DFT results

Al2 Ca1 Ni1 (No. 63) by r²SCAN => modulus of rigidity 47 GPa, Young modulus 112 GPa
thorium ditelluride (No. 90) by r2SCAN+rVV10 => volumetric mass density 8.07 g/cm3, signed distance to the hull of all other phases (positive above) -41 meV per atom, cohesion energy 5.17 eV per atom
Sc2 Se1 Te2 (No. 71) by r2SCAN+rVV10 => total magnetic moment per atom 0.00 μB per atom
ZrN (P63/mmc) by GGA-PBEsol => volumetric mass density 7.12 g/cm3, signed distance to the hull of all other phases (positive above) 375 meV per atom, D(EF) 0.35 per eV per atom; vs expt.: ZrN (cubic, Fm-3m): density 7.3 g/cm³ (293 K)
molybdenum tetrafluoride (No. 14) by r2SCAN+U+rVV10 => modulus of rigidity 23 GPa, Young modulus 56 GPa
VSbO4Se (P21) by r2SCAN+U+rVV10 => cell volume per atom 13.9 Å3/atom
Fe4 Ir1(231) (No. 87) by r²SCAN => work function φ 4.36 eV
PbAuInO5 (P-4c2) by r2SCAN+rVV10 => total magnetic moment per atom 0.00 μB per atom
MgZn2BeTe4 (I-4), (110) surface by r²SCAN => surface energy σ 0.34 J m⁻²
Y3AlSb4 (R3m) by r2SCAN+rVV10 => ΔHf -0.96 eV per atom
La1 Nb1 O5 (No. 14) by r2SCAN+rVV10 => ΔHf -2.82 eV per atom
Mg5 S4 Se1 (No. 139) by diffusion Monte Carlo on cohesion (with LDA's fixed nodes) => cohesive energy E_coh from diffusion quantum Monte Carlo 3.85 eV per atom
SrMn4Al2Ge4 (I4/mmm) by r²SCAN => computed energy gap 0.00 eV
bismuth indate(012) (No. 2) by r²SCAN => surface energy σ 0.60 J m⁻²
Ge4 Ni1 (No. 164) by r²SCAN => cell volume per atom 18.4 Å3/atom
W3Si4 (I4/mmm) by r²SCAN => bulk modulus B0 248 GPa
As2 Be4 S1 (No. 119) by r2SCAN+rVV10 => ΔHf -0.45 eV per atom
ReTc3 (Pm-3n), (111) surface by GGA-PBEsol => surface energy σ 3.18 J m⁻²
O5 Sn1 Ti2 (No. 147) by r2SCAN+rVV10 => total magnetic moment per atom 0.00 μB per atom
pyrite-type iridium oxide by r²SCAN => total magnetic moment per atom 0.21 μB per atom
In1 O5 Ti1 Y1 (No. 62) by r²SCAN => volumetric mass density 5.55 g/cm3, cohesion energy 6.21 eV per atom
H2 Pd3 (No. 164) by r²SCAN => total magnetic moment per atom 0.00 μB per atom
Cr5 Si3 (No. 22) by r²SCAN => total magnetic moment per atom 0.00 μB per atom
1T-Li₂NiO₂ by r2SCAN+U => total magnetic moment per atom 0.00 μB per atom